Simulation summary

We ran GGA-PBEsol on Al3P2As (space group I-4m2) and found that its V/N is 21 Å3/atom.
When wolframite-type GaO4Ta (+2.4% (001) biaxial strain) is calculated with GGA-PBEsol, the calculated direct band gap is 3.631 eV.
We ran PET-MAD-S 1.6 (machine-learned potential) on F6GeKLi (space group P312) and found that its compression modulus is 33 GPa.
When In2N5PSi2Sr2 (space group P1) is calculated with GGA-PBEsol (remark: without LO-TO splitting), the maximum zone-center phonon frequency (no LO-TO splitting) is 884 cm-1.
When Cd2Pb4Se5Te (space group P-3m1) (+1.5% (0001) biaxial strain) is calculated with GGA-PBEsol, the V/N is 27 Å3/atom.
We ran r²SCAN on Hg4Se2Te5Zn3 (space group R3m) (+0.8% (11-20) biaxial strain) and found that its lowest optical-branch frequency at the BZ center (negative for an imaginary mode) is 15.22 cm-1.
When BaNi4Si4Sr3 (space group I4mm) (at a pressure of 3 GPa) is calculated with vdW-DF-cx, the density of states within about 0.4 eV of the Fermi energy is 0.706 states/eV per atom.
When CrTiCN (space group R3m) (at 7.5 GPa) is calculated with r²SCAN, the a is 2.988 Å, the cell length c is 14.22 Å, the theoretical density is 5.702 g/cm³ and the mean nearest-neighbour (NN) spacing is 2.067 Å.